Calculated properties

| crystal | symmetry | case | functional | result |
|---|---|---|---|---|
| HfPd6Sn | P4/mmm | Al in an interstitial position | DFT (r2SCAN) | E_bind (single Al interstitial) -1.45 eV; intercalation voltage for one added Al atom -0.48 V; relaxation volume of one Al interstitial 22.0 Å^3; change in total magnetic moment of the cell on adding one Al atom 0.00 μB |
| CrO24Pb8Ti7 | Pm-3m | - | hybrid DFT (HSE06) | volumetric mass density 8.41 g/cc |
| Al3C5Hf3 | P63/mmc | - | DFT (r2SCAN) | elongation of the Wulff shape 1; ECS flatness 1.214; Wulff area fraction of the main facet family 50 %; area-weighted mean surface energy from the Wulff construction 2.21 J m-2; formation energy at a particle size of 5 nm -0.489 eV/atom |
| C2HN7O6(010) | P21/c | - | r2SCAN+rVV10 | surface energy per unit area 0.10 J m-2 |
| I5Y4Zn | C2/m | - | r2SCAN+rVV10 | elongation of the Wulff shape 2.21; ECS flatness 1.231; Wulff area fraction of the main facet family 44 %; area-weighted mean surface energy from the Wulff construction 0.34 J m-2; formation energy at a particle size of 5 nm -1.097 eV/atom; particle sphericity from the Wulff construction 0.78 |
| Zr3S | Cmcm | (010) surface | the study of adsorption in HSE06 (starting from r2SCAN's structures) | HSE06-calculated hydrogen adsorption energy ΔE_H -1.36 eV |
| ordered CdTe0.5Se0.5 | P-4m2 | - | DFT (r2SCAN) | volumetric mass density 5.62 g/cc; signed distance to the hull of all other phases (positive above) 15 meV/atom; cohesion energy 2.39 eV/atom |
| InSb3Se6 | R3m | - | HSE06+D3 | ΔHf -0.36 eV/atom |
| NPSc3(001) | Pnma | - | DFT (r2SCAN) | surface energy per unit area 1.52 J m-2 |
| ScSe8Zr4 | R-3m | - | DFT (r2SCAN) | bulk modulus B 57 GPa |
| Y4AuO4(PO4)3 | P1 | - | DFT (r2SCAN) | volumetric mass density 5.24 g/cc; signed distance to the hull of all other phases (positive above) 172 meV/atom; cohesion energy 5.86 eV/atom |
| L11 PdPt(0001) | - | - | r2SCAN+rVV10 | surface energy per unit area 2.00 J m-2 |